Computed values

According to vdW-DF3-opt2, a 2D sheet of Nb₃Te₂ in I4/mmm, #139 (2 monolayers) has a vacuum work function of 4.03 eV.
According to HISS, ordered In₀.₅Ga₀.₅O (112̄0) in R3̄m, #166 (9.0 Å thick layer) (remark: doubtful) has a computed direct gap Eg,dir of 1.194 eV.
At the r²SCAN level, Co₄CaSrB₄ in F222, #22 shows a V/N of 12.4 A^3/atom.
According to HISS, a silver dopant on a tantalum site (Ag_Ta) in SnTa₃ in Pm3̄n, #223 (1 in every 24 substituted) has a DOS within ~0.4 eV of EF of 0.557 states/eV per atom.
At the PET-OMAD-S (machine-learned potential) level, a niobium dopant on a tantalum site (Nb_Ta) in Rh₂TaMg in P4/mmm, #123 (1 in every 8 substituted) shows a substitution energy of 0.22 eV.
According to LDA, a zinc dopant on a gallium site (Zn_Ga) (site 1 of 3) in Ga₅In₂Sb₇ in I4̄m2, #119 (1 in every 10 substituted) (remark: doubtful: it includes the strain energy of another functional's geometry) has a substitution energy of 0.72 eV.
According to HSEsol, a cadmium dopant on an indium site (Cd_In) (next to 1 P and 3 Sb) in Al₃In₂P₃Sb₂ in R3m, #160 (1 in every 8 substituted) has a computed ε(lowest unoccupied) − ε(highest occupied) of 0.000 eV.
At the PBEsol+DMFT level, InNi₂FeC in P4/mmm, #123 (remark: not the ground state) shows a largest lasting magnetic moment of any d shell in the paramagnetic regime of 1.174 μB and a largest instantaneous d-shell moment m_inst of 2.022 μB.
At the PBEsol level, copper(II) tantalate (CuTa₂O₆) in Imm2, #44 shows a lowest Γ-point phonon frequency excluding acoustic modes (imaginary reported as negative) of 72.03 cm-1.
According to HSE06, the (010) surface of PtAuAg2 in C2/m (4.2 Å film) (remark: doubtful) has a DOS within ~0.2 eV of EF of 0.296 states/eV per atom.
At the WC level, GaZnSc₂ (1 1 0) in Fm3̄m, #225 (7.0 Å thick layer) shows a DOS within ~0.2 eV of EF of 0.928 states/eV per atom.
According to PET-OMat-S+D3(BJ) (machine-learned potential), Cd₄AsSe₂I in I4̄2m, #121 (remark: without LO-TO splitting) has a highest-frequency Γ mode without LO–TO splitting of 240 cm-1.
At the r²SCAN+D3(BJ)-ATM level, a neutral Mg vacancy (site 2 of 2) in Mg3Ga2Si3N8 in P-4 (32-atom cell, from the pure elements) (remark: doubtful: it includes the strain energy of another functional's geometry) shows a defect formation energy of 6.45 eV.
At the MS-PBEl level, Al₃Ga₃N₅Sb in P3m1, #156 (remark: doubtful: it includes the strain energy of another functional's geometry) shows a formation energy from the elements of -0.74 eV per atom.
At the EAM (force field) level, MoCoNi2 in I4/mmm shows a lowest Γ-point phonon frequency excluding acoustic modes (imaginary reported as negative) of 136.2 cm-1.
At the r²SCAN level, a gallium dopant on a tin site (Ga_Sn) in SnAu₂Cs₂S₄ in C2/c, #15 (1 in every 4 substituted) shows a computed largest energy gap near the Fermi level of 1.720 eV and a computed ε(lowest unoccupied) − ε(highest occupied) of 0.403 eV.
According to PBEsol+D3(BJ), AgMgBa in I4/mmm, #139 has a DOS within ~0.2 eV of EF of 0.749 states/eV per atom.
At the r²SCAN level, Ga₂Sc₄Ge₃O₁₅ in Cc, #9 shows a computed electronic band gap of 4.36 eV.
At the PBEsol level, the (11-20) surface of MgHg2ZnTe4 in R3m (11.3 Å film) shows a surface energy per unit area of 0.23 J/m^2.
At the PET-MAD-S 1.6 (machine-learned potential) level, Cu₃Na₂FrP₂ in R3̄m, #166 shows a V/N of 24.0 A^3/atom.
According to r²SCAN-L, Ir substituting for Ag (site 2 of 2) in 4H-Ag in P63/mmc (1 in 36) (remark: doubtful: the k-mesh, or the interpolation on it, may be too coarse) has a DOS within ~0.4 eV of EF of 0.317 states/eV per atom.
At the PBEsol level, Zn₅Au₂Rh in Fmmm, #69 shows a V/N of 14.4 A^3/atom.
At the r²SCAN level, a neutral selenium monovacancy (V_Se) (site 6 of 6) in a sheet of ZrHf₃S₂Se₆ (supercell of 36 atoms) shows a vertical distance between the top and bottom atoms of 3.436 angstrom, a mean radial shift ⟨Δr⟩ of the defect's first neighbours (negative if inward) of 0.381 angstrom and a max. displacement of host atoms of 0.404 angstrom.
At the MACE-MPA-0 (machine-learned potential) level, Al₂AgPd₆ in Fmmm, #69 shows a formation energy from the elements of -0.54 eV per atom.
At the PET-OMat-S (machine-learned potential) level, a germanium dopant on a silicon site (Ge_Si) (9-fold site) in Pd₆LaSi₄ in P6̄m2, #187 (1 in every 12 substituted) shows a substitution energy of 0.49 eV.
According to HSE06, ordered Cs₁.₅Rb₀.₅S in P4̄m2, #115 has a computed largest energy gap near the Fermi level of 2.773 eV and a computed ε(lowest unoccupied) − ε(highest occupied) of 2.773 eV.
According to SCAN+rVV10, Al₄RhGe (1 1 0) in I4₁/amd, #141 (8.4 Å thick layer) (remark: doubtful: it includes the strain energy of another functional's geometry) has a surface energy per unit area of 1.45 J/m^2.
At the PET-MAD-S 1.6 (machine-learned potential) level, Al₂Pd₅La in I4/mmm, #139 shows a formation energy from the elements of -0.92 eV per atom.
According to HISS, In₂Y₆C (1 1 1) in Fm3̄m, #225 (22.4 Å thick layer) has a computed electronic band gap of 0.00 eV.
According to PBEsol, In substituting for Ga (3-fold site) in FeGa3 in P42/mnm (1 in 24) has a substitution energy of 0.59 eV.
According to sX-LDA, 1T-titanium disulphide in P3̄m1, #164 has a computed largest energy gap near the Fermi level of 0.359 eV and a computed ε(lowest unoccupied) − ε(highest occupied) of 0.359 eV. As measured, it has an optical gap of 0.7 eV (C6, 298 K, Ti1+xS2, x near 0).
According to HSE06, Ni₂YLaGe₄ (1 1 0) in Amm2, #38 (7.4 Å thick layer) (remark: doubtful: it includes the strain energy of another functional's geometry) has a surface energy per unit area of 1.28 J/m^2.